First-principles data

At the DFT-PBEsol level, intermetallic VGa₂ (space group P6/mmm, no. 191) shows a ρλ perpendicular to the c-axis of 16.45 10⁻¹⁶ Ω m² and a ρλ product along [001] of 9.106 10⁻¹⁶ Ω m². According to DFT-PBEsol, intermetallic NiCuSn₂ (space group P-3m1, no. 164) has a ρλ perpendicular to the c-axis of 8.470 10⁻¹⁶ Ω m² and a ρλ product along [001] of 12.07 10⁻¹⁶ Ω m². At the DFT (r2SCAN) level, intermetallic Ta₃Ru₂Al (space group P4/mmm, no. 123) shows a ρλ perpendicular to the c-axis of 10.56 10⁻¹⁶ Ω m², a ρλ product along [001] of 52.84 10⁻¹⁶ Ω m², a Voigt-Reuss-Hill Poisson ratio ν_VRH of 0.304, a polycrystalline longitudinal sound velocity of 4.961 km/s, a polycrystalline shear wave velocity of 2.633 km/s and a Debye temperature ΘD from the average sound velocity of 346.0 K. According to DFT-PBEsol, HfZrN2 (space group P4/mmm) (on the lattice of HfZrC2) has a ρλ perpendicular to the c-axis of 6.834 10⁻¹⁶ Ω m² and a ρλ product along [001] of 6.785 10⁻¹⁶ Ω m². According to DFT (r2SCAN), TaSiC₂ (space group P-4m2, no. 115) has a ρλ perpendicular to the c-axis of 9.373 10⁻¹⁶ Ω m² and a ρλ product along [001] of 14.96 10⁻¹⁶ Ω m². According to DFT-PBEsol, intermetallic RhAg (space group P3m1, no. 156) has a ρλ perpendicular to the c-axis of 6.785 10⁻¹⁶ Ω m² and a ρλ product along [001] of 13.72 10⁻¹⁶ Ω m². According to DFT (r2SCAN), TaNbRu2 (space group P4/mmm) has a ρλ perpendicular to the c-axis of 8.254 10⁻¹⁶ Ω m² and a ρλ product along [001] of 8.307 10⁻¹⁶ Ω m². According to DFT-PBEsol, B2 rhodium aluminide (-1.5% [111] uniaxial strain, lateral dimensions fixed) has a ρλ perpendicular to the c-axis of 16.88 10⁻¹⁶ Ω m², a ρλ product along [001] of 17.20 10⁻¹⁶ Ω m², an elastic strain energy of 3.658 meV/atom and an axial stress under uniaxial loading (tensile positive) of -6.047 GPa.